Simulation summary

K2NaGa3Te6 (C2/m) by hybrid DFT (HSE06) (remark: doubtful: it includes the strain energy of another functional's geometry) -> mixing enthalpy with respect to R-3m NaGaTe2 and R-3m KGaTe2 5.647 meV per atom